Computed values

the reaction HCl* → Cl* + H* on Ru/Si-terminated CsCl-type RuSi(110) / r2SCAN+rVV10//rev-vdW-DF2 (remark: not checked against measurements) / surface reaction energy ΔE, each adsorbate in its own cell: -0.75 eV
the reaction AlCl2* → AlCl* + Cl* on Al-terminated Al3Ti(110) / r2SCAN+rVV10//rev-vdW-DF2 (remark: this method puts whole depositions too far uphill) / surface reaction energy ΔE, each adsorbate in its own cell: 0.35 eV
MoOI3(ads) → MoOI2(ads) + I(ads) on Si-terminated Mo3Si(110) / r2SCAN+rVV10//rev-vdW-DF2 (remark: this method puts whole depositions too far uphill) / surface reaction energy ΔE, each adsorbate in its own cell: -0.24 eV
otherwise H-terminated 4H-SiC(0001) with bilayer steps, reaction CH3* + H* → CH4(g) (recombinative desorption) at an atom of a step's edge and the lower terrace's nearest (C-CH3 and Si-H), 2.62 nm² supercell / rev-vdW-DF2//r2SCAN+rVV10 (remark: not checked against measurements; a state with two lone dangling bonds may have a lower, spin-polarized form) / ΔE_rxn (separated products): 2.49 eV / reaction energy to the adsorbed products, before desorption: 2.34 eV / energy required to desorb the gaseous product: 0.15 eV
surface dissociation step H2(ad) → 2 H(ad) on platinum(111) / RPBE//rev-vdW-DF2 (remark: not checked against measurements) / surface reaction energy ΔE, each adsorbate in its own cell: -0.65 eV
the reaction N2H4* + F* → NH2NH* + HF* on Mo(110) / optB88-vdW//rev-vdW-DF2 (remark: not checked against measurements) / surface reaction energy ΔE, each adsorbate in its own cell: 0.49 eV
the reaction MoO2I* → MoO2* + I* on Si-terminated tetragonal MoSi2(112) / optB88-vdW//rev-vdW-DF2 (remark: this method puts whole depositions too far uphill; the surface itself rearranges) / surface reaction energy ΔE, each adsorbate in its own cell: -0.09 eV
the reaction CH3CC* → CH2CC* + H* on Ni-terminated δ-Ni2Si(100) (axes b < a < c) / optB88-vdW//rev-vdW-DF2 (remark: not checked against measurements) / surface reaction energy ΔE, each adsorbate in its own cell: 0.55 eV
the reaction CCHCHCHCHC* → 2 CHCHC* on Ir(111) / rev-vdW-DF2 (remark: not checked against measurements) / surface reaction energy ΔE, each adsorbate in its own cell: 0.52 eV
CpTiCl3* + AlH3* → CpTiCl2* + AlH3Cl* on the Al-terminated γ-TiAl(110) surface / RPBE//rev-vdW-DF2 (remark: this method puts whole depositions too far uphill; may include the slab's own magnetism; a bond is so stretched that an adsorbate may be little more than its pieces) / surface reaction energy ΔE, each adsorbate in its own cell: -1.03 eV
otherwise Cl-covered Si(001)-2×1 with rebonded SB steps, reaction Cl* + H* → HCl(g) (recombinative desorption) at two neighbouring rebonded atoms at a step's foot (Si-Cl and Ge-H), 4.73 nm² cell / HSE06-D3(BJ)//r2SCAN+rVV10 (remark: not checked against measurements) / ΔE_rxn (separated products): 2.82 eV / reaction energy to the adsorbed products, before desorption: 2.30 eV / energy required to desorb the gaseous product: 0.53 eV
conversion of the ring species cyclo[CCHCHCHCH]* to cyclo[CCCHCHCH]* with release of H* onto Al/Rh-terminated RhAl(110) / RPBE//rev-vdW-DF2 (remark: not checked against measurements) / surface reaction energy ΔE, each adsorbate in its own cell: -0.25 eV
the reaction CH3C(CH2)CH3* → CH3C(CH2)CH2* + H* on Al/Sc-terminated Al3Sc(111) / rev-vdW-DF2 (remark: not checked against measurements) / surface reaction energy ΔE, each adsorbate in its own cell: -0.18 eV
Al2SiO5 glass, reaction Si-O + HF → Si-F + H-O of one molecule with one Si-O bond, single site picked for low TS energy, d(Si–O) = 1.72 Å, attacked Si coordination 5 O, leaving O coordination 1 Si + 2 Al, angles to the bond at that O = 98°, 132° / r2SCAN on r2SCAN+rVV10 geometries (remark: the same calculation in r2SCAN+rVV10 missed its lab check on reaction energies; a learned potential made the glass; the search is unsure in glasses with a metal; the molecule splits at another bond first) / reaction energy relative to the gas-phase molecule and the pristine glass (negative = exothermic): -0.42 eV
Ta(CH3O)_ads → Ta_ads + CH3O_ads step on the Al-terminated Al3Ta(110) surface / rev-vdW-DF2 (remark: this method puts whole depositions too far uphill) / surface reaction energy ΔE, each adsorbate in its own cell: 0.57 eV
Si(110) with a monolayer of F (one on each outermost Si atom), etch step (*Si)SiF3 + *Si-F → *Si-*Si + SiF4(g) (SiF4 leaving, with a neighbour's F; once the site has reacted with 2 F2), cell area 1.25 nm² / HSE06-D3(BJ)//r2SCAN+rVV10 (remark: not checked against measurements; may include the relief of strain in an etched pit) / reaction energy (to the adsorbed products, before desorption): -1.15 eV